Computed values

glassy Ga2O3, Ga atom (bonded to 5 O; 2.90 Å from the defect) at interstitial H (charge -1; as a hydroxyl; nearest metals Ga at 2.4 Å, Ga at 2.5 Å, Ga at 2.7 Å, Ga at 2.9 Å and Ga at 3.2 Å); HSE06 on r²SCAN geometries (remark: such values missed their lab check; a learned potential made the glass; metals trap two of the electrons; includes a lasting rearrangement of the glass); nuclear quadrupole coupling constant C_Q of ⁷¹Ga -16.0 MHz
single Al adatom on graphene with its in-plane lattice constant expanded by 1.5% in both directions; transition-state theory on r²SCAN+rVV10 (remark: this method missed its lab check on barriers); site-to-site jump frequency per path along the easiest direction at 25 °C 4.1e+10 s⁻¹; site-to-site jump frequency per path along the easiest direction at 100 °C 9e+10 s⁻¹
adsorbed IrF3 on Ir(100); detailed balance with unit sticking on RPBE//rev-vdW-DF2 (remark: the same calculation in rev-vdW-DF2 missed its lab check on binding energies); log₁₀ of the desorption rate coefficient in s⁻¹ at 200 °C -16.4; log₁₀ of the desorption rate coefficient in s⁻¹ at 300 °C -10.4; log₁₀ of the desorption rate coefficient in s⁻¹ at 400 °C -6.2
substitutional Sn on an In site with added F near the amorphous HfO2/amorphous In2O3 interface, 0.3 Å into the a-In2O3 from interface 1; HISS (remark: one site in one model; shallow levels aren't counted; includes a wider rearrangement of the stack; its depth differs with its charge); stable charge state at the VBM of amorphous In2O3 2 e; q(E_F = E_CBM), a-In2O3 0.00 e
CH4 adsorbed on Al-terminated Al3Ta(110) precovered with 17.9 Ta per nm², in-plane cell area 1.4 nm²; rev-vdW-DF2; d(C_ads–Ta_surf), shortest 2.77 angstrom; longest C-H bond length in the adsorbate 1.11 angstrom
clean (110)-oriented GaAs surface, C atom (in C6H18N3Ti; bonded to 3 H and N; one of 6 alike) of the adsorbed product of the step Ti(NMe2)4 → Ti(NMe2)3* + NMe2*, coverage 0.74 × 10¹⁴ cm⁻²; PBEsol ΔSCF on r²SCAN+rVV10 geometries (remark: its lab check passed, but had no case like this; the product may have lower forms); BE(C 1s) relative to E_vac of the surface prior to adsorption (single-line experimental calibration) 290.72 eV
AlN(10-10) with each topmost Al capped by one NH2 and each topmost N by one H, etch step *NH + HCl(g) → Cl (held as an anion, near the surface but with no covalent bond to it) + *NH-H (HCl splitting its H-Cl bond), simulation cell of 0.93 nm²; rev-vdW-DF2//r²SCAN+rVV10 (remark: not checked against measurements; other bonds change too); reaction energy from separated reactants to product -1.43 eV
a-In-Ga-O (cation ratio In:Ga = 1:1), O atom (bonded to 1 In and 2 Ga; 3.42 Å from the defect) at interstitial H (charge +1; as a hydroxyl; nearest metals Ga at 2.3 Å, Ga at 2.4 Å, Ga at 2.7 Å, Ga at 2.8 Å and In at 2.9 Å); r2SCAN (remark: not checked against measurements; a learned potential made the glass; without the cell's charged background, about 0.2 eV higher per unit of positive charge; with the core hole its sign may differ); O 1s binding energy shift in the initial-state approximation, relative to the O mean in the pristine film 0.03 eV; initial-state ΔBE(O 1s) vs. the same atom without the defect 0.06 eV